formula  case  method  remark  core-level F 1s binding energy (from the Fermi level, calibrated to one measured line) [eV]
clean Ir(111)  F atom (in F3S; bonded to S; one of 3 alike) of reacted SF6 (split into F3S (on Ir) and 3 × F (on Ir)), coverage = 0.98/nm2  r²SCAN ΔSCF on r²SCAN+rVV10 geometries  its lab check passed, but had no case like this; other products may be lower  686.55